DFT results

Calculations on electron transport in Cd<sub>3</sub>SiO<sub>5</sub> in P4/nmm, tetragonal with r2SCAN + SOC yield a Seebeck coefficient at 300 K and a carrier concentration of 1e+18 cm⁻³ of -330 uV/K, a Seebeck coefficient at 300 K and a carrier concentration of 1e+19 cm⁻³ of -150 uV/K and a Seebeck coefficient at 300 K and a carrier concentration of 1e+20 cm⁻³ of -41 uV/K.
Calculations on lanthanum yttrium nitride (La<sub>4</sub>YN<sub>5</sub>) in I4, tetragonal with r²SCAN (remark: without LO-TO splitting) yield a highest optical phonon frequency at Γ of 422 cm^-1.